Calculated properties

CrCuO8P2 in P21/m was studied in r2SCAN+U, where its VB1–VB2 splitting in the spin channel of the VBM equals 0.00 eV.

Zr2GeAs in R-3m was studied in DFT (r2SCAN), where its mean Bader charge on zirconium atoms equals 1.64 e, its mean Bader charge on germanium atoms equals -1.66 e and its mean Bader charge on arsenic atoms equals -1.61 e.

AlC4LiN8Sr2 in C2/c was studied in DFT (r2SCAN) (remark: elastically unstable), where its elastic tensor component C11 equals 70.7 GPa, its elastic tensor component C12 equals 41.9 GPa, its elastic tensor component C13 equals 28.4 GPa, its elastic tensor component C22 equals 203 GPa, its elastic tensor component C23 equals 49.1 GPa and its elastic tensor component C33 equals 78.1 GPa.

Within r2SCAN+rVV10 shifted to the HSE06 gap, Br6CaCsIn in P312 is found to have an energy at which direct absorption first reaches 1 per micrometre of 4.20 eV, a calculated absorption onset relative to the band gap of 0.08 eV, an energy at which direct absorption first reaches 10 per micrometre of 4.44 eV, a direct optical absorption coefficient α at λ = 589 nm of 0.00 per μm and a limiting efficiency of a 0.5-micrometre-thick solar cell based on the direct absorption spectrum of 0.0 %.

Within DFT (r2SCAN), Mo3Ti5 in Pmm2 is found to have an average volume per atom of 16.4 Å3/atom.

AgAu2Mn in I-4m2 was studied in DFT (r2SCAN), where its DOS(EF) equals 0.31 per eV per atom.

Within DFT (r2SCAN), Sc2IrZn in Fm-3m is found to have an unscreened Drude plasma frequency ħω_p of 4.85 eV, a position of the lowest plasmon resonance of 13.80 eV, a fraction of incident sunlight absorbed by an opaque specimen of 47 %, a VLT (10 nm film) of 46 % and a mean imaginary part of the interband dielectric function from 800 to 2500 nm of 28.

Br4LaNa2 in Imma was studied in r2SCAN+rVV10, where its shortest Na–Br bond length equals 2.80 Å and its shortest La–Br bond length equals 3.01 Å.